DFT results

RPBE on r²SCAN geometries gives Mn(N) in diniobium nitride (P-31m) (most stable of the symmetry-inequivalent sites) (remark: not checked against measurements) a solution energy of Mn relative to bulk Mn and N2 of 5.67 eV.